First-principles data

[DFT (r2SCAN)] Cs2NiPo2 [Immm], (010) surface, film thickness 4.2 Å: avg. NN distance rNN = 3.025 Å, separation of the film's two opposite outermost atomic planes = 3.566 Å, shortest interatomic distance = 2.683 Å
[DFT (r2SCAN)] Ag9Cu [P4/mmm], (110) surface, film thickness 6.1 Å: E_vac − EF = 4.34 eV
[DFT-LDA] Y3Pd2Sn3 [P31m]: density of electronic states g(E) within roughly 0.4 eV on either side of the Fermi level = 0.515 states/eV per atom
[DFT (PBEsol)] Sc6NiGa2 [P-62m], neutral Sc interstitial, 27-atom supercell, referenced to the pure elements (remark: doubtful): ΔEf = 0.95 eV
[MACE-MPA-0 (machine-learned potential)] TaIrCo [P6_3/mmc]: GH = 133.1 GPa, E_Hill = 350.6 GPa, elastic stiffness coefficient c11 = 508.1 GPa, elastic stiffness coefficient c12 = 254.7 GPa, elastic stiffness coefficient c13 = 188.0 GPa, elastic stiffness coefficient c33 = 598.9 GPa
[HISS] Ta2V3Rh [P6_3/mmc], Ti dopant on a Ta site, 1 in every 12 substituted: density of electronic states g(E) within roughly 0.4 eV on either side of the Fermi level = 0.600 states/eV per atom
[DFT (r2SCAN)] Fe2Pt2Pd5 [C2/m], (010) surface, 3.8 Å film: E_vac − EF = 4.83 eV
[DFT (r2SCAN)] Ti4Cu3PtAl8 [I4/mmm] (remark: doubtful: the average over energy may be far from the value at the Fermi level itself, and can even change the other way): density of electronic states g(E) within roughly 0.4 eV on either side of the Fermi level = 0.435 states/eV per atom
[r²SCAN+rVV10] Cd6S4SeTe [P1], In dopant on a Cd site (next to 2 S, 1 Se and 1 Te), 1 in every 12 substituted: calculated largest spacing between adjacent energy levels near the Fermi level = 0.575 eV, calculated gap between the highest occupied and lowest unoccupied levels = 0.000 eV
[rev-vdW-DF2] TaMoS4 [R3m], neutral interstitial H atom, 24-atom supercell, referenced to the pure elements (remark: doubtful: it includes the strain energy of another functional's geometry): ΔEf = -0.40 eV
[DFT (r2SCAN)] CaLaPdAu [F-43m], (110) surface, film thickness 5.1 Å: avg. NN distance rNN = 2.848 Å, separation of the film's two opposite outermost atomic planes = 2.856 Å, shortest interatomic distance = 2.772 Å
[DFT (r2SCAN)] RhPtCu2 [P4/mmm], neutral Pt vacancy, 32-atom cell, from the pure elements: ΔEf = 1.60 eV
[HSEsol] YNbO4 [P2/c]: calculated largest spacing between adjacent energy levels near the Fermi level = 5.008 eV, calculated gap between the highest occupied and lowest unoccupied levels = 5.008 eV [measured: YNbO4 (C2/c): optical gap = 4.1 eV (absorbance spectrum)]
[DFT (PBEsol)] AlBN2 [R3m], neutral missing Al atom, supercell of 64 atoms (remark: doubtful: the moment doesn't fit the electron count, so bands are partly filled on this k-mesh): total spin moment per cell = 1.884 Bohr magnetons, maximum atom-resolved spin moment = 0.275 Bohr magnetons
[MACE-MPA-0 (machine-learned potential)] Zr4Zn2ON [Amm2]: B0 = 152 GPa
[DFT (r2SCAN)] K2CeAg2S4 [C2/m] (remark: doubtful): hole effective mass mh* harmonically averaged over directions = 1.147 mₑ
[DFT (PBEsol)] MoPt2-type WPt2, In dopant on a W site, 1 in every 9 substituted: substitutional energy = 0.72 eV
[DFT (PBEsol)] TiRuCoAl [F-43m], (110) surface, film thickness 8.3 Å: E_surf = 2.72 J m⁻²
[HISS] MoCuAl4 [P4/mmm], (101) surface, film thickness 10.1 Å: E_vac − EF = 4.45 eV
[DFT (r2SCAN)] Sc5CN4 [I4/m], (110) surface, film thickness 10.1 Å: avg. NN distance rNN = 2.136 Å, separation of the film's two opposite outermost atomic planes = 9.045 Å, shortest interatomic distance = 2.043 Å
[DFT (r2SCAN)] Pt8PdAl2 [C2/m], (001) surface, film thickness 11.9 Å: avg. NN distance rNN = 2.605 Å, separation of the film's two opposite outermost atomic planes = 11.17 Å, shortest interatomic distance = 2.504 Å
[hybrid DFT (HSE06)] MnFe2Co3 [Cmmm], (010) surface, 12.0 Å film: calculated band gap = 0.00 eV
[r²SCAN+D3(BJ)] BeAl2Te4 [I-4], neutral missing Be atom, 35-atom supercell, referenced to the pure elements: ΔEf = 2.06 eV
[optPBE-vdW] Ca2Pt4GaSi3 [C222], Al substituting for Si (5-fold site), 1 in 9 (remark: doubtful: it includes the strain energy of another functional's geometry): substitutional energy = -0.26 eV